Simulation summary

compound & symmetry & system & theory & atomic volume [A^3/atom] \\
\hline
Ag$_2$GeHgS$_4$ & I-42m & under biaxial strain of -1% in the (001) plane & PBEsol & 22.3 \\